crystal	theory	Mo Hirshfeld charge (product) [e]	Si Hirshfeld charge (product) [e]
addition reaction MoOCl4 + SiH2Cl2 → Mo(SiH2ClO)Cl5 in the gas phase	ωB97X-D3(BJ)	0.80	0.40